Simulation summary

Task: estimate the WC result for intermetallic Ta<sub>2</sub>BeNb<sub>3</sub> [R-3m, #166].
Answer: electronic density of states near the Fermi level (within about 0.2 eV) 0.933 states/eV per atom

Q: What does DFT (PBEsol) give for zirconium titanium silicide (ZrTiSi) [I4/mmm, #139]?
A: The electronic density of states near the Fermi level (within about 0.2 eV) is 0.873 states/eV per atom, the arithmetic mean of the Voigt and Reuss shear moduli is 69.79 GPa, the Young's modulus E in the Hill approximation is 179.8 GPa, the Drude plasma energy ħω_p averaged over directions is 3.964 eV, the intraband plasma frequency ω<sub>p</sub> (E ∥ ab) is 3.961 eV and the c-axis Drude plasma frequency is 3.969 eV.

Task: estimate the hybrid DFT (HSE06) result for ZnGa3Si4 [Imm2].
Answer: electronic density of states near the Fermi level (within about 0.2 eV) 0.290 states/eV per atom

Q: What does DFT (r2SCAN) give for CaHg [Cmcm]?
A: The electronic density of states near the Fermi level (within about 0.2 eV) is 0.775 states/eV per atom and the average band velocity magnitude at E<sub>F</sub> is 4.370 10⁵ m/s.